Calculated properties

When an isolated pair of neutral Si and Fe atoms (lowest electronic state found, head-on collision, by centre-of-mass energy) is calculated with scalar-relativistic CCSD(T) (remark: not checked against measurements), the r_min at 1 eV is 1.654 Å, the r_min at 3 eV is 1.552 Å, the r_min at 10 eV is 1.355 Å, the r_min at 100 eV is 0.886 Å, the r_min at 300 eV is 0.672 Å and the r_min at 1000 eV is 0.4499 Å.